DFT results

Crystal & Symmetry & System & measured & Functional & Remark & Surface energy [J/m^2] \\
\hline
TiIrO4 & Cmmm & (100) surface, 9.5 Å film & - & r2SCAN+D3(BJ)-ATM & - & 1.75 \\
InAlAsSb(110) & P222$_{1}$ & d$_{slab}$ = 13.1 Å & - & GGA-PBE & - & 0.42 \\
antifluorite K2PtCl6 & Fm-3m & (110) surface, 13.7 Å film & - & PET-OMat-S (machine-learned potential) & - & 0.08 \\
rutile VO$_{2}$(100) & P4$_{2}$/mnm & d$_{slab}$ = 6.8 Å & - & GGA-PBE & doubtful: it includes the strain energy of another functional's geometry & 0.67 \\
orthorhombic RuB$_{2}$(100) & - & d$_{slab}$ = 7.1 Å & - & r²SCAN & - & 2.74 \\
In2PSb & P3m1 & (11-20) surface, 8.9 Å film & - & GGA-PBE & - & 0.29 \\
hcp Ag(0001) & - & d$_{slab}$ = 7.0 Å & Ag (Fm-3m): mean surface energy = 1.1 J/m² (at the melting point) & MACE-MPA-0 (machine-learned potential) & - & 0.69 \\
RuS2 & Pnnm & (001) surface, 14.4 Å film & - & PET-OMAD-S (machine-learned potential) & - & 1.60 \\